Calculated properties

- F/Cu(111) at a coverage of 1.5 atoms/nm², recoil ejection of F from the surface, PKA: outermost F with 3 F–Cu bonds to the surface, direction: outward normal, cell: 0.66 nm², temperature: 0 K: r2SCAN molecular dynamics (remark: this method missed its lab check on differences between elements' cohesive energies; may be off, as the trajectory didn't conserve energy well; the fragment may still share charge with the slab where its flight was stopped) threshold recoil energy 4.25 eV, E$_{th}$(recoil)/E$_{removal}$(frozen atoms) 1.02
- F-modified H-Si(111) (originally one H on each top Si, 2.6 F/nm² in place of H), recoil ejection of F from the surface, 1.15 nm² slab at 0 K, outermost F launched along the outward normal, 1 bond to substrate Si: r2SCAN molecular dynamics (remark: this method missed its lab check on differences between elements' cohesive energies) threshold recoil energy 6.53 eV, E$_{th}$(recoil)/E$_{removal}$(frozen atoms) 1.12
- Si0.5Ge0.5(100)-(2×1), with one Cl on each dimer atom, recoil ejection of SiCl from the surface, kick along the outward normal to the group SiCl as a whole, which has 1 Si-Si and 2 Si-Ge bonds to the surface and whose Si lies 2.05 Å below the highest atom, 1.22 nm² cell at 0 K: r2SCAN molecular dynamics (remark: not checked against measurements; the threshold for a recoil of one of its atoms alone could be quite different) threshold recoil energy 7.75 eV, E$_{th}$(recoil)/E$_{removal}$(frozen atoms) 1.34
- amorphous SiO2 with 4.1 Si-CH3 per nm², recoil ejection of O from the surface, PKA: O with 2 O–Si bonds to the surface, depth from topmost atom: 1.86 Å, direction: outward normal, cell: 1.45 nm², temperature: 0 K: r2SCAN molecular dynamics (remark: not checked against measurements; a learned potential made the glass) threshold recoil energy 10.2 eV, E$_{th}$(recoil)/E$_{removal}$(frozen atoms) 1.13